Computed values

DFT-HSE06 run on TlInCl2 in P4/mmm finished: assured hole density-of-states effective mass (HSE06) = 0.46 m_0